Calculated properties

Crystal  Space group  System  Functional  Remark  Result
Ga1 Hg1 Se2  I4/mcm  under an applied pressure of 4 GPa  r²SCAN  doubtful  minimum first-shell coordination distance d_min of Hg 3.057 Å
Bi1 Hg3 I3  Pm  -  r²SCAN  -  minimum first-shell coordination distance d_min of Hg 2.764 Å; maximum first-shell bond length around mercury 3.219 Å